crystal & system & theory & remark & ¹⁷O NMR quadrupolar coupling parameter C_Q [MHz] \\
\hline
amorphous InGaZnO4 of low density (5.24 g/cm³) & O atom (bonded to 1 In and 3 Zn; 3.10 Å from the defect) at an O vacancy holding two H (charge 0; as two H on metals; the missing O was bonded to 2 In and 2 Zn; nearest metals Zn at 2.1 Å, In at 2.2 Å, Zn at 2.6 Å, In at 3.2 Å and Ga at 3.4 Å) & LAK on r2SCAN geometries & such values missed their lab check; a learned potential made the glass; includes a lasting rearrangement of the glass & 1.81 \\